formula  space group  case  theory  remark  result
triclinic rubrene (C42H28)  -  -  HSE06+D3  doubtful  hole mass (harmonic mean over directions) 2.488 m_e
tetragonal Fe3GeO4  I-42m  at 6 GPa  DFT (LDA)  not the ground state  net magnetic moment 1.50 μB per atom
tetragonal LiSc2Ni  P4/mmm  -  BEEF-vdW  -  volume 18.7 Å³ per atom
trigonal Pb3Zn3Se5Te  P3m1  -  hybrid DFT (HSE06)  -  volume 31.3 Å³ per atom
monoclinic TeAsI  C2/m  -  vdW-DF  -  lowest optical phonon at the zone centre (negative if imaginary) 24.78 cm⁻¹
tetragonal LaTa2Si2  I4/mmm  -  hybrid DFT (HSE06)  -  density of states within about 0.2 eV of the Fermi level 0.235 states/eV per atom
YTeSe2O  P4/nmm  -  MACE-MPA-0 (machine-learned potential)  -  volume 23.0 Å³ per atom
orthorhombic PdSn4  Ccce  uniaxial strain ∥ [100]: +3%  DFT (r2SCAN)  -  density of states within about 0.2 eV of the Fermi level 0.373 states/eV per atom; uniaxial stress, positive in tension 2.169 GPa
monoclinic ordered Ge0.75Si0.25  P21/m  (001)-plane biaxial strain: -1%  Tersoff (force field)  -  volume 21.6 Å³ per atom
trigonal SrCd2P2  P-3m1  -  MACE-MPA-0 (machine-learned potential)  -  bulk modulus 57 GPa
orthorhombic HfSnO4  Pmn21  uniaxial strain ∥ [001]: +3%  DFT (r2SCAN)  -  lattice constant a 3.192 Å; lattice constant b 9.410 Å; lattice constant c 4.940 Å; density 8.085 g/cm³; mean distance to the nearest neighbour 2.075 Å; shortest distance from O to its first shell of neighbours 2.073 Å
LaZrAgN  Cmcm  -1% biaxial strain in the (100) plane  vdW-DF-C09  -  density of states within about 0.2 eV of the Fermi level 0.655 states/eV per atom
monoclinic YLuFe2CGe2  Cm  -  DFT (PBEsol)  -  density of states within about 0.2 eV of the Fermi level 0.522 states/eV per atom
RhNi3Cu4  I4/mmm  at 15 GPa  PBEsol+DMFT  -  largest lasting moment of a d shell in the paramagnet 0.325 μB; largest instantaneous moment of a d shell 1.128 μB; mass enhancement of the quasiparticles 1.753
monoclinic silver(I) dichromate (Ag2Cr2O7)  C2/m  -  DFT (r2SCAN)  doubtful  hole mass (harmonic mean over directions) 1.429 m_e
trigonal TiMo2S8  P-3m1  at 3 GPa  r²SCAN+D3(BJ)  doubtful: the cell's symmetry or starting geometry may have kept it from a lower structure  change in volume -17.57 %